{"compound": "hydroxylated (-111) surface of monoclinic HfO2 with 2.3 terminal and 2.3 bridging OH groups per nm²", "system": "surface Hf atom (bonded to 6 O, and to N of the adsorbate; 1.5 Å below the adsorbate-free surface's top heavy atom; one of 2 alike) beside intact adsorbed Mo(NtBu)2(NMe2)2, coverage = 0.57/nm2", "method": "HSE06 ΔSCF on r2SCAN+rVV10 geometries", "remark": "its lab check passed, but had no case like this; less sure for a transition metal in a compound", "core-level Hf 4f7/2 binding-energy shift (relative to the substrate's own line) [eV]": -0.06}
{"compound": "RuH(PF3) adsorbed on Ru/Si-terminated CsCl-type RuSi(110) precovered with 12.3 Si per nm²", "system": "0.97 nm² cell", "method": "rev-vdW-DF2", "remark": "this method missed its lab check on clean surfaces; the surface itself rearranges", "formation energy (against Ru(s), HF(g), PH3(g) and H2(g)) [eV]": -3.27, "change in adsorption energy from the clean surface (positive if weaker) [eV]": -1.33}
{"compound": "Si(111) with every top Si atom bearing a single H", "system": "etch step (*Si)2Si(OH)2 + OH(g) → (*Si)Si(OH)3 + *Si• (OH• breaking the Si-Si back bond; once the site has reacted with 1 H2O), surface unit cell of 1.15 nm²", "method": "HSE06-D3(BJ)//r2SCAN+rVV10 with a ωB97M-V cluster correction", "remark": "not checked against measurements; the path was followed in a higher electronic state", "reaction energy (from the separated reactants to the product) [eV]": -2.87}
{"compound": "Ru(0001), with a quarter layer of O in hcp hollows (2×2)", "system": "Cl atom (bonded to 3 Ru of the surface; one of 2 alike) of reacted WCl6 (split into Cl4W (on O and Ru) and 2 × Cl (on Ru)), coverage 0.99 per nm²", "method": "PBEsol ΔSCF on r2SCAN+rVV10 geometries", "remark": "not checked against measurements; other products may be lower", "core-level Cl 2p3/2 binding-energy shift (relative to Cl bonded to W in gaseous WCl6, after adding the adsorbate-free surface's work function) [eV]": -1.86}
{"compound": "NiSi", "space_group": "Pnma", "system": "free-standing 3 nm thick (010) film, 18 atomic layers, with 3.5 N atoms/nm² adsorbed in an ordered layer on the top face, 300 K, current along [001]", "method": "r²SCAN", "remark": "not checked against measurements", "ballistic conductance per width [G₀/nm]": 14.0, "ballistic conductance per cross-sectional area [×10¹⁵ S/m²]": 0.362, "ratio to the bulk's ballistic conductance per area": 0.721, "ratio to the bulk's conductivity (at the same constant relaxation time)": 0.486, "ratio to the clean film's ballistic conductance (along the same crystal direction)": 0.870}
{"compound": "RuAl", "space_group": "Pm-3m", "system": "K migration by the vacancy mechanism, on Al's site, paired with a vacancy of Al", "method": "optB86b-vdW on r2SCAN geometries", "remark": "the same calculation in r2SCAN missed its lab check; a structure wasn't relaxed in its final electronic state; a lower path may be missing; the vacancy wasn't relaxed in its final electronic state", "activation energy of diffusion at a fixed vacancy concentration [eV]": 1.79}
{"compound": "intermediate in the aqueous cleavage of the Si-C bond of Si(OSiH3)(OH)2-CH3 (a cluster model of a low-k organosilicate) by two HF", "system": "3 further explicit waters, etchant at 1 mol/L, its parts already together, associative path; at this point: adduct", "method": "B3LYP-D4/C-PCM", "Si-C distance (bond to the leaving group) [Å]": 1.868, "Si-F distance (new bond) [Å]": 1.742, "angle between the new bond and the bond to the leaving group [degrees]": 94}
{"compound": "monoclinic gallia", "system": "Zr_Ga-V_O complex, Ga site with 6 O neighbours at a mean 2.00 Å and O site with 3 Ga neighbours at a mean 1.87 Å, magnetic moment 1 μ_B at q = +2 and 0 μ_B at q = +1, metastable configuration at q = +2", "method": "HSE06", "remark": "one charge is never the lowest (negative U); the pair isn't bound at some charges; from an extrapolated curve; such barriers missed their lab check, and real ones can be far lower", "classical capture barrier from the configuration-coordinate curves (electron capture at charge +2) [eV]": 0.28}
{"compound": "zinc-blende InP", "space_group": "F-43m", "system": "In on P's site, net spin 1 μB at charge -1 and 0 μB at charge -2", "method": "HISS", "remark": "such barriers missed their lab check, and real ones can be far lower", "classical capture barrier from the configuration-coordinate curves (electron capture at charge -1) [eV]": 0.00, "Marcus capture barrier (electron capture at charge -1) [eV]": 0.00, "Marcus capture barrier (hole capture at charge -2) [eV]": 1.29}
{"compound": "clean Mo(110)", "system": "Co atom (bonded to 3 C and N, and to 3 Mo of the surface) of intact adsorbed Co(CO)3(NO), coverage = 0.89/nm2", "method": "PBEsol ΔSCF on r2SCAN+rVV10 geometries", "remark": "its lab check passed, but had no case like this; its calibration, in a metal, may not carry over; less sure for a transition metal in a compound", "core-level Co 2p3/2 binding energy (from the Fermi level, calibrated to one measured line) [eV]": 779.27}
{"compound": "amorphous In-Zn-O with In:Zn = 5:1", "system": "In atom (neighbours O at 2.07, 2.10, 2.34 and 2.52 Å; H at 1.80 Å; nearest metal In at 3.25 Å; 1.8 Å from the defect) at an O vacancy holding two H (charge 0; as two H on metals; the missing O was bonded to 2 In and 1 Zn; nearest metals Zn at 2.0 Å, In at 2.2 Å, In at 2.5 Å, Zn at 2.7 Å and In at 3.5 Å)", "method": "LAK on r2SCAN geometries", "remark": "such values missed their lab check, which had only other elements; a learned potential made the glass; includes a lasting rearrangement of the glass", "quadrupole coupling C_Q of ¹¹⁵In [MHz]": 363, "field-gradient asymmetry η": 0.42}
{"compound": "wurtzite GaN", "space_group": "P63mc", "system": "B on Ga's site next to Sn on Ga's site, charge +1, C1 symmetry, local vibrational mode: the 3rd highest of 7", "method": "r²SCAN", "remark": "may lie within the host's longitudinal optical band", "isotope shift of the harmonic wavenumber (¹⁰B in place of ¹¹B at the defect's B) [cm-1]": 11.4}
{"compound": "a-Si3N4 with 4.3 NH2 sites and 4.3 NH sites per nm² of surface", "system": "C atom (bonded to H and 2 C; one of 3 alike) of intact adsorbed pyridine, coverage = 0.86/nm2", "method": "PBEsol ΔSCF on r2SCAN+rVV10 geometries", "remark": "not checked against measurements; one small patch, and a learned potential made the glass; the surface is metastable, as it has a lower form; less sure, as electrons probably drifted into a level that the hole pulls down", "core-level C 1s binding-energy shift (relative to C bonded to H and 2 C in gaseous pyridine, a mean over 3 such atoms) [eV]": -1.15}
{"compound": "protonolysis reaction InF3 + HN(CH3)2 → In(N(CH3)2)F2 + HF in the gas phase", "method": "collision-limit rate theory on r2SCAN-D4//ωB97X-D3(BJ)", "remark": "the same calculation in ωB97M-V missed its lab check on rates; no saddle was found, and the real rate may be far lower; the pair may be trapped as a complex", "log10 of an upper bound on the rate constant in cm³ molecule⁻¹ s⁻¹ (100 °C, high-pressure limit)": -14.7, "log10 of an upper bound on the rate constant in cm³ molecule⁻¹ s⁻¹ (200 °C, high-pressure limit)": -13.7, "log10 of an upper bound on the rate constant in cm³ molecule⁻¹ s⁻¹ (300 °C, high-pressure limit)": -13.1, "log10 of an upper bound on the rate constant in cm³ molecule⁻¹ s⁻¹ (400 °C, high-pressure limit)": -12.6}
{"compound": "hydroxylated α-cristobalite SiO2(101) (single silanols, 4.9 OH/nm²)", "system": "band of the Si-O stretch of OH bonded to Si (2 modes per cell) at the reacting site before the step O-Ru(C5H5)* + H2O + H2O → O-Ru(OH)* + CpH + H2O (earlier: RuCp2 binds at O-H and loses Cp as CpH), 1.6 nm² supercell", "method": "PBEsol", "remark": "not checked against measurements", "infrared intensity (per cell, field normal to the surface) [km/mol]": 91}
{"compound": "(Y, Mo) co-doped monoclinic HfO2 (P21/c) with 6.25% Y and 3.12% Mo on the cation sites", "system": "fully relaxed, single Hf29Y2MoO64 SQS", "method": "PBEsol", "remark": "not checked against measurements", "energy relative to the polar Pca21 phase [meV per formula unit]": -52.0}